DFT results

With r2SCAN+rVV10, we obtain for NHF₆ in R3m, #160 a crystallographic density Dx of 2.20 g cm⁻³ and a crystal binding energy relative to isolated atoms of 2.27 eV atom⁻¹.